Computed values

| formula | space group | case | method | calculated E_gap [eV] |
|---|---|---|---|---|
| BaLaAgSe3 | Cmcm | - | DFT-HSE06 | 2.26 |
| La₃Mg₅ | Cmmm, #65 | - | DFT-r2SCAN | 0.00 |
| K2BaSnTe4 | I-42m | - | DD-r2SCANH with spin-orbit coupling | 1.86 |
| In4S3 | Pnnm | start: r²SCAN | GW (G0W0 from r2SCAN) | 1.22 |
| As4Se3 | Pnma | start: HSE06 | GW (G0W0 from HSE06) | 2.62 |
| Ca₃AlAs₃ | Pnma, #62 | - | DD-RSH-CAM with spin-orbit coupling | 1.39 |
| Si₂₄TeSe₄₇ | P1, #1 | - | rev-vdW-DF2 | 1.38 |
| Ba₃Sr₄O₇ | Immm, #71 | - | an optimally tuned hybrid with spin-orbit coupling | 4.61 |
| CuNbTe2 | P21/m | - | DFT-HSE06 | 0.00 |
| Ga4GeSb2Te | I-4 | - | DFT-HSE06 | 1.00 |
| GdNi₂Sn₂ | P4/nmm, #129 | - | DFT-r2SCAN | 0.00 |
| CaZn7Ga16Ge8N32 | I-42m | - | r2SCANh | 2.89 |